* amorphous W62Ni14Nb13Mo11: r2SCAN (remark: a learned potential made the glass; some cells are partly ordered; this method failed its lab check) thermal conductivity k at room temperature 6.25 W/(m K), κe at room temperature 5.67 W/(m K), vibrational contribution to the thermal conductivity at room temperature 0.58 W/(m K)
* amorphous Zn57In29Ga14 oxide: r2SCAN+rVV10 (remark: a learned potential made the glass) density (d) 6.012 g/cm³, modulus of elasticity in tension 96.540 GPa, average cation CN 4.631, average nearest-neighbor bond length 2.030 Å, E_form -1.689 eV/atom
* amorphous Al2O3, Co on Al's site, mean over sites: HSE06 (remark: this method failed its lab check; a learned potential made the glass; often metastable) (1−/2−) level relative to the valence band maximum 5.57 eV, (1−/2−) level's depth below the conduction band minimum -0.10 eV
* amorphous Ge13S49Se27Te11: r2SCAN+rVV10 (remark: a learned potential made the glass; this method failed its lab check; its conductivities tend to be low) κAF at 600 K 0.131 W/(m K)
* glassy Si0.58Al0.33Ti0.09Ox: r2SCAN+rVV10 (remark: a learned potential made the glass) harmonic heat capacity at 100 K 0.260 J/g·K, harmonic heat capacity at 150 K 0.415 J/g·K, harmonic heat capacity at 200 K 0.546 J/g·K, harmonic heat capacity at 250 K 0.655 J/g·K, harmonic heat capacity at room temperature 0.744 J/g·K, harmonic heat capacity at 400 K 0.877 J/g·K
* amorphous Si53Na26Zr12Ti9 oxide: r2SCAN+rVV10 (remark: a learned potential made the glass) high-frequency relative permittivity (ε∞) 2.66, εs 7.74
* glassy Se0.45Ge0.34As0.21: r2SCAN+rVV10 (remark: a learned potential made the glass) harmonic heat capacity at 500 K 0.322 J/g·K, harmonic heat capacity at 600 K 0.324 J/g·K
* amorphous TeO2, interstitial Cl: HSE06 (remark: this method failed its lab check; a learned potential made the glass) CTL standard deviation across sites, (0/-1), relative to E_VBM 0.20 eV
* glassy HfZrSiOx (Hf:Zr:Si = 52:31:17): r2SCAN (remark: a learned potential made the glass) low-frequency dielectric constant 17.044
* glassy Te0.55As0.45: r2SCAN+rVV10 (remark: a learned potential made the glass) density (d) 5.372 g/cm³, modulus of elasticity in tension 19.284 GPa, mean coordination number (MCN) 2.500, average nearest-neighbor bond length 2.643 Å, E_form 0.118 eV/atom
* glassy BNH (atomic ratio B:N:H = 39:26:35, ρ = 1.960 g/cm³): r2SCAN+rVV10 (remark: a learned potential made the glass; this method failed its lab check; its conductivities tend to be low) κAF at 600 K 1.48 W/(m K)
* amorphous ZnSnO3, Hf on Sn's site, mean over sites: HSE06 (remark: this method missed its lab check; a learned potential made the glass) E_vert(+1→0) referenced to the valence band maximum 2.38 eV, vertical defect level below Ec, charge state +1 to 0 0.14 eV
* non-crystalline Fe0.74B0.16Mo0.1: r2SCAN (remark: a learned potential made the glass) harmonic heat capacity at 500 K 0.450 J/g·K, harmonic heat capacity at 600 K 0.457 J/g·K
* glassy Se0.62Ge0.38: r2SCAN+rVV10 (remark: a learned potential made the glass) density (d) 4.409 g/cm³, modulus of elasticity in tension 21.789 GPa, mean coordination number (MCN) 2.713, average nearest-neighbor bond length 2.398 Å, E_form -0.187 eV/atom
* glassy Se0.52Te0.3In0.11Ag0.07: r2SCAN+rVV10 (remark: a learned potential made the glass; this method failed its lab check; its conductivities tend to be low) thermal conductivity (Allen-Feldman, 300 K) 0.157 W/(m K), thermal diffusivity D at room temperature 0.117 mm²/s
* glassy Ge0.4Se0.24S0.23Sb0.13: r2SCAN+rVV10 (remark: a learned potential made the glass) density (d) 4.517 g/cm³, modulus of elasticity in tension 33.557 GPa, mean coordination number (MCN) 2.950, average nearest-neighbor bond length 2.468 Å, E_form -0.123 eV/atom
* amorphous Si58Ca42 oxynitride with 18% N: r2SCAN+rVV10 (remark: a learned potential made the glass; this method failed its lab check; its conductivities tend to be low) κAF at 600 K 1.02 W/(m K)
* glassy zirconium-oxygen (33.3 at.% Zr and 66.7 at.% O), Rh at the Zr position (RhZr): HSE06 (remark: this method missed its lab check; a learned potential made the glass) standard deviation over sites of the vertical charge transition level above the VBM, charge -3 to -2 0.38 eV
* amorphous Zn64Ga36 oxide: r2SCAN+rVV10 (remark: a learned potential made the glass) mean Born effective charge (BEC) on gallium atoms 2.89 e, mean Born effective charge (BEC) on oxygen atoms -2.02 e, mean Born effective charge (BEC) on zinc atoms 2.10 e
* glassy indium-gallium-zinc-oxygen (14.3 at.% In, 14.3 at.% Ga, 14.3 at.% Zn and 57.1 at.% O), F interstitial (F_i), site average at EF = Ev, μ from the F2 molecule: r2SCAN (remark: the same calculation in HSE06 failed its lab check; a learned potential made the glass) E_form for charge state 0 -1.22 eV, E_form for charge state -1 -0.88 eV
* amorphous Ta60Si40 oxide: r2SCAN+rVV10 (remark: a learned potential made the glass) mass per unit volume 5.46 g/cm³
* glassy Hf0.54Al0.23Sr0.23Ox: r2SCAN+rVV10 (remark: a learned potential made the glass) Cahill-Pohl minimum thermal conductivity at room temperature 0.87 W/(m K), Cahill-Pohl minimum thermal conductivity at high temperature 0.96 W/(m K), longitudinal sound velocity 4.70 km s⁻¹, shear wave speed 2.50 km s⁻¹
* glassy indium-oxygen (40 at.% In and 60 at.% O), C at the O position (CO): HSE06 (remark: this method missed its lab check; a learned potential made the glass; only 3 of 6 sites gave a value) standard deviation over sites of the vertical charge transition level above the VBM, charge 0 to +1 0.24 eV, standard deviation over sites of the vertical charge transition level above the VBM, charge -1 to 0 0.15 eV
* glassy Te0.56Ge0.44: r2SCAN with HSE06's shift (remark: a learned potential made the glass; this method failed a lab check: Tauc gap, between like materials) calculated Eg (Tauc) 0.423 eV